Computed values

SevenNet-l3i5+D3(BJ) (machine-learned potential) gives LaY3O4Br2I2 (I4mm, #107) a volume of 22.7 Å³/atom.
DFT (PBEsol) gives Ba2LaNbO6 (R-3) (on the lattice of Ba2LaBiO6) a calculated smallest direct gap of 3.152 eV.
DFT (PBEsol) gives RbAuH2I4 (I222, #23) a hole mass (harmonic mean over directions) of 0.980 m_e, a shear modulus (Hill average) of 5.20 GPa, a Young's modulus (Hill average) of 13.47 GPa, a Poisson's ratio (Hill average) of 0.296 and a longitudinal speed of sound in a polycrystal of 1.887 km/s.
optB88-vdW predicts that ordered ScTe0.5Se1.5 (P1, #1) (remark: doubtful: the gap is so narrow that the bands may be crossed or inverted) has a calculated smallest direct gap of 0.474 eV.
r2SCAN meta-GGA predicts that ordered Ba0.25Sr0.75ZnO2 (Pm, #6) has a static dielectric constant of 14.4.
DFT (PBEsol) predicts that MgGa2Te4 (P-42m) has a calculated band gap of 0.64 eV.
r2SCAN meta-GGA gives Y3Ru2Ni (P4/mmm) (-1% biaxial strain in the (110) plane) a volume of 19.2 Å³/atom.
AM05 gives Ta2Nb2CN (P3m1, #156) (-1% isotropic strain within the (11-20) plane) a density of states within about 0.2 eV of the Fermi level of 0.367 states/eV per atom, an energy relative to the unstrained cell of 4.602 meV/atom and a mean in-plane stress, positive in tension of -5.429 GPa.
rSCAN predicts that Pb3MgSe2Te2 (R3m) (remark: doubtful: it includes the strain energy of another functional's geometry) has a formation energy of -0.70 eV/atom.
r2SCAN meta-GGA predicts that SrCaNBr (R-3m, #166) (fixed SrCaNI cell) has a lowest optical phonon at the zone centre (negative if imaginary) of 36.21 cm⁻¹.
HSE06 hybrid DFT predicts that IrGe (Pnma, #62) has a density of states within about 0.2 eV of the Fermi level of 0.394 states/eV per atom.
DFT (PBEsol) gives GaRh3 (I4/mmm, #139) a resistivity from phonons at 300 K (in the basal plane) of 26.91 μΩ cm, a resistivity from phonons at 300 K (along c) of 41.72 μΩ cm, an electron-phonon coupling constant λ of 0.233 and an electrons' mean free path at 300 K of 7.147 nm.
BEEF-vdW predicts that BaPdNiAl (R3m, #160) has a volume of 23.2 Å³/atom.
r2SCAN meta-GGA gives calcium magnesium oxide (CaMgO2) (Pmmn, #59) (+0.8% isotropic strain within the (001) plane) a calculated band gap of 5.04 eV.
DFT-LDA gives LaNi4Cu (F-43m, #216) a calculated band gap of 0.00 eV. Measurements on LaNi4Cu (Haucke compound, P6/mmm) find a band gap of 0 eV (a metal, no gap).
r2SCAN meta-GGA predicts that B7NP6 (I-4m2, #119) has a hole mass (harmonic mean over directions) of 0.301 m_e.
optB88-vdW predicts that MnCoNi10 (C2/m, #12) has a magnetic moment of 0.90 μB/atom.
SCAN gives Rb2InLaS4 (P2/m, #10) (remark: doubtful: it includes the strain energy of another functional's geometry) a formation energy of -1.59 eV/atom.
WC predicts that Mg3HfTi2Ir3Ga3 (Imm2, #44) (remark: doubtful: it includes the strain energy of another functional's geometry) has a formation energy of -0.56 eV/atom.
TASK gives ZrTiPd (I4mm, #107) a density of states within about 0.2 eV of the Fermi level of 0.754 states/eV per atom and a mean Fermi velocity of 3.605 10⁵ m/s.
HSE06 hybrid DFT predicts that Ti2WNi (Fm-3m, #225) (under uniaxial strain of +1.5% in the [001] direction, other dimensions fixed) (remark: without LO-TO splitting) has a highest zone-center phonon of 280 cm-1.
PBEsol+DMFT gives WMo2O8 (P-3m1) a largest lasting moment of a d shell in the paramagnet of 0.080 μB, a largest instantaneous moment of a d shell of 1.592 μB and a mass enhancement of the quasiparticles of 1.074.
GFN1-xTB (tight binding) gives zinc blende aluminum phosphide (-0.5% isotropic strain within the (110) plane) a volume of 21.4 Å³/atom.
HSE03 predicts that Ti4V (I4/m) has a calculated band gap of 0.00 eV.